Calculated properties

* gaseous PMe2(iPr), name: isopropyldimethylphosphine: ωB97X-D3(BJ) zero-point energy E_ZP 4.653 eV
* amorphous In-Ga-Zn oxide (In:Ga:Zn = 5:1:6), O atom (bonded to 2 In and 1 Zn; 3.28 Å from the defect) at an O vacancy (charge +2; the missing O was bonded to 1 In, 1 Ga and 2 Zn; nearest metals Zn at 2.0 Å, Ga at 2.1 Å, In at 2.3 Å, Zn at 2.8 Å and Zn at 3.0 Å): r2SCAN (remark: such values missed their lab check; a learned potential made the glass) C_Q(¹⁷O) 4.21 MHz, asymmetry parameter of the nuclear quadrupole interaction 0.54